Computed values

BaAg2SnS2Se2 in C2, monoclinic, biaxial ε∥ = -1%, (001) plane; r²SCAN; elastic strain energy 0.856 meV/atom; direction-averaged in-plane stress σip (positive for tension) -0.516 GPa
NbCoMo4 in Cmm2, orthorhombic; optB88-vdW; electronic density of states near the Fermi level (within about 0.2 eV) 0.791 states/eV per atom